r2SCAN run on skutterudite Sn3Ir2S3 (R-3) finished: net magnetic moment μ = 0.00 μ_B/atom